| crystal | space group | system | functional | remark | ∫(ρ↑ − ρ↓) dV over the atom's Voronoi cell [electrons] |
|---|---|---|---|---|---|
| baddeleyite-type HfO2 | - | W dopant on a Hf site, charge +1, spin 1/2, about C1 symmetry, nucleus: Hf with 7 O at 2.04 to 2.28 Å, 3.41 Å from the atom with the most spin | DD-PBE0 on HSE06 geometries | - | 0.006 |
| diamond cubic Si | Fd-3m | Sn on Si's site next to a vacancy of Si, charge +1, spin 1/2, about C2h symmetry, nucleus: Sn with 6 Si at 2.87 to 2.89 Å, part of the defect, 2.87 Å from the atom with the most spin | PBEsol on HSE06 geometries | sensitive to the k-mesh | 0.013 |
| α-quartz SiO2 | - | F dopant on an O site adjacent to a F dopant on an O site, charge +1, spin 1/2, about C1 symmetry, nucleus: F with 2 Si at 1.68 to 1.86 Å, part of the defect, 4.56 Å from the atom with the most spin | PBEsol on HSE06 geometries | this charge is never the stable one | 0.001 |
| 4H-SiC | P63mc | interstitial W, 4H polytype, charge +1, spin 1/2, about C3v symmetry, nucleus: Si with 4 C at 1.83 to 1.88 Å, 3.99 Å from the atom with the most spin, mean of 3 alike | DD-PBE0 on HSE06 geometries | - | 0.007 |
| β-Si3N4 | - | Pt interstitial, charge +1, spin 1/2, about Ci symmetry, nucleus: Si with 4 N at 1.73 to 1.78 Å, 3.45 Å from the atom with the most spin, mean of 4 alike | DD-PBE0 on HSE06 geometries | - | 0.003 |